First-principles data

Calculations on a Zn atom (bonded to 4 O; 2.53 Å from the defect) at interstitial H (charge -1; as a hydroxyl; nearest metals In at 2.4 Å, Zn at 2.5 Å, Ga at 2.6 Å, Zn at 2.9 Å and In at 3.0 Å) in amorphous InGaZnO4 with DFT (r2SCAN) (remark: not checked against measurements; a learned potential made the glass; the structure isn't a minimum in HSE06; it may ionize in a larger cell; metals trap two of the electrons, and in HSE06 such forms are almost never as stable as charge +1; without the cell's charged background, about 0.2 eV higher per unit of positive charge; with the core hole its sign may differ) yield an initial-state Zn 1s core-level binding energy shift relative to the Zn average in the defect-free film of 0.01 eV and a Zn 1s binding energy shift in the initial-state approximation, relative to the same atom without the defect of 0.22 eV.
Calculations on a Zn atom (bonded to 3 O and 1 H; to 4 O without the defect; 1.88 Å from the defect) at an O vacancy holding one H (charge +1; as H on metal; the missing O was bonded to 1 In, 1 Ga and 2 Zn; nearest metals Zn at 1.9 Å, Ga at 1.9 Å, In at 2.2 Å, Zn at 2.4 Å and In at 3.4 Å) in amorphous 1:1:2 indium-gallium-zinc oxide with DFT (r2SCAN) (remark: not checked against measurements; a learned potential made the glass; without the cell's charged background, about 0.2 eV higher per unit of positive charge; with the core hole its sign may differ) yield an initial-state Zn 1s core-level binding energy shift relative to the Zn average in the defect-free film of 0.63 eV and a Zn 1s binding energy shift in the initial-state approximation, relative to the same atom without the defect of 0.65 eV.